DFT results

HSE06 ΔSCF on r2SCAN geometries predicts that the Mg_Si-S_C complex in 4H-carborundum in P6₃mc (4H polytype, charge 0, on the Si site with 4 C at 1.88 to 1.89 Å and the C site with 4 Si at 1.89 Å, atom: S with 3 Si at 2.15 to 2.16 Å and 1 Mg at 2.34 Å, part of the defect) (remark: such values missed their lab check, which had only other elements) has a S 2p BE shift referenced to the sulfur-on-carbon defect with charge +2 of -1.33 eV.
HSE06 predicts that Nb on Zr's site next to Y on Zr's site in monoclinic ZrO2 in P21/c (charge +1, spin 1/2, about C1 symmetry) has a sum of Nb atomic spin populations of 0.00 electrons, a sum of O atomic spin populations of 1.04 electrons, a sum of Y atomic spin populations of -0.01 electrons and a sum of Zr atomic spin populations of -0.04 electrons.
PBEsol ΔSCF on r2SCAN+rVV10 geometries gives a B atom (bonded to 3 F, and to O of the surface) of intact adsorbed BF3 on clean (-111) face of HfO₂ in the monoclinic phase (coverage 0.76 per nm²) (remark: not checked against measurements) a B 1s chemical shift referenced to the boron atom bonded to 3 F in the free BF₃ molecule of -3.59 eV.
rev-vdW-DF2 gives the band of the symmetric Ga-C stretch of CH3 bonded to Ga (one mode per cell) at the reacting site before the step O-GaMe2* + H2O → O-GaMe(OH)* + CH4 (earlier: GaMe3 binds at O-H and loses Me as CH4) on amorphous InGaZnO₄ with 6.9 OH/nm² (1.2 nm² cell) (remark: such values missed their lab check in r2SCAN+rVV10; one small patch, and a learned potential made the glass) a vibrational frequency in the harmonic approximation of 515 cm-1.
DD-PBE0 on HSE06 geometries gives the Sn_In-Oᵢ complex in bixbyite indium sesquioxide in Ia-3 (charge 0, spin 1/2, on the In site with 6 O at a mean 2.19 Å, about C1 symmetry, nucleus: In with 6 O at 2.12 to 2.28 Å, 2.53 Å from the atom with the most spin) (remark: this charge is never the stable one) a ¹¹⁵In nuclear quadrupole coupling constant of 165 MHz and a local spin population from Voronoi analysis of 0.003 electrons.
rev-vdW-DF2 predicts that Al_6 cluster on the clean GaN(10-10) surface (lowest form found, unreacted with the surface) (remark: the same calculation in r2SCAN+rVV10 missed its lab check; the intact adatom is only metastable; a larger cell may hold a lower, longer shape; the flat form isn't level) has an Eb/n relative to isolated adatoms (positive = attractive) of 0.62 eV and a detachment energy of one atom to an isolated adatom of 0.59 eV.
optB86b-vdW predicts that an antiparallel bilayer of CdI2-type ZnBr2 on HfSe2 in AbC AcB stacking (sites lettered from the bottom, anions in capitals, strained to a common lattice) (remark: not checked against measurements) has a Δφ (electrostatic potential in vacuum, above minus below) of 120.3 mV, an interlayer shear mode of rigid layers of 14.1 cm-1 and an interlayer breathing frequency ωLB in the rigid-layer model of 28.3 cm-1.
HSE06 gives a vanadium-for-titanium substitution in antiferrodistortive strontium titanium oxide (charge 0, spin 1/2, about C1 symmetry, nucleus: O with 1 V at 1.75 Å, 1 Ti at 2.19 Å and 2 Sr at 2.70 to 2.73 Å, 1.75 Å from the atom with the most spin) (remark: some of the distortion may be the host's own) a ¹⁷O principal hyperfine coupling constant (smallest in magnitude) of 3.41 MHz, an intermediate-magnitude principal value of the ¹⁷O hyperfine tensor of 8.92 MHz, a ¹⁷O principal hyperfine coupling constant (largest in magnitude) of 9.14 MHz and a core correction A1c to the ¹⁷O Fermi-contact hyperfine coupling of -7.78 MHz.
HSE06 ΔSCF on r2SCAN+rVV10 geometries predicts that an Al atom (bonded to 3 C, and to O of the surface) of intact adsorbed AlMe3 on α-quartz SiO₂(10-10) carrying 7.6 nm⁻² of vicinal silanols (coverage 0.76 per nm²) (remark: not checked against measurements) has an Al 2p3/2 BE shift from Al bound to 3 C in gas-phase TMA of -1.37 eV.
r2SCAN+rVV10 predicts that a bilayer of H-WSeTe (Te-W-Se from the bottom) on H-WSeTe (Se-W-Te from the bottom) in AbA BaB stacking (sites lettered from the bottom, anions in capitals) (remark: not checked against measurements) has an energy of the valence band top at K measured from the vacuum level above of -5.458 eV, a layer-resolved VBM weight (layer 1, numbered bottom to top) of 50 %, a layer-resolved VBM weight (layer 2, numbered bottom to top) of 50 %, a CBM at 0.58 of Γ→K vs. vacuum (top surface) of -4.129 eV, a layer-projected weight of the conduction band minimum (CBM) on layer 1 from the bottom of 50 % and a layer-projected weight of the conduction band minimum (CBM) on layer 2 from the bottom of 50 %.
rev-vdW-DF2 predicts that H₂ on Ru/Si-terminated CsCl-type RuSi(110) precovered with 14.4 Si atoms per square nanometre (0.97 nm² cell) has a Bader net charge Q_ads of -0.01 e, a work function change upon adsorption, ΔΦ of 0.00 eV and a maximum harmonic vibrational wavenumber of the adsorbate of 4264 cm-1.
r2SCAN-D4//ωB97X-D3(BJ) predicts that the gas-phase protolysis SiH(N(CH3)2)3 + PH3 → CH3N(CH3)SiH(PH2)N(CH3)CH3 + HN(CH3)2 (remark: the same calculation in ωB97M-V missed its lab check on activation energies) has an activation enthalpy at 298 K relative to the separated reactants on the singlet surface of 130.9 kJ mol⁻¹.
rev-vdW-DF2 gives cyclo[CH2CHCHCHCHCH] adsorbed on Pt(111) a minimum bond length from adsorbed-species carbon to surface platinum of 2.09 angstrom and a longest C–C bond in the adsorbed species of 1.52 angstrom.
RPBE//rev-vdW-DF2 gives SiH₃ on Co/Si-terminated CoSi(100) with preadsorbed Cp (1.9 nm⁻²) (1.56 nm² cell) (remark: the same calculation in rev-vdW-DF2 missed its lab check on clean surfaces) a formation energy with SiH₄(g) and H₂(g) as reference states of -0.67 eV.
r2SCAN predicts that V_Ga near the Si₃N₄/Al₀.₂₅Ga₀.₇₅N interface on the polar faces of Al₀.₂₅Ga₀.₇₅N (5.8 Å into the Al0.25Ga0.75N from interface 1, the metal face, (0001), of Al0.25Ga0.75N against Si3N4, at a site bonded to 4 N) (remark: one site in one model; a metastable level in HSE06; the defect moves or rebonds away from this site; the same calculation in HSE06 missed its lab check) has an Et − Ev (+3/0), Al₀.₂₅Ga₀.₇₅N of 0.45 eV.
r2SCAN + T-matrix predicts that the C_O defect in alpha-aluminium oxide (charge -1, 1 unpaired electron) (remark: not checked against measurements; the defect's scattering is probably a little low; a charged defect's resonance can depend on the cell's size; leaves out scattering by the defect's spin or reorientation) has a lowest resonance frequency in phonon scattering from the phase shifts, including broad resonances of 7.9 THz.